Simulation summary

We ran GGA-PBEsol on a (0001)-oriented 1T-Li₂MnO₂ surface (slab thickness = 5.2 Å) and found that its largest on-site spin moment is 4.393 Bohr magnetons.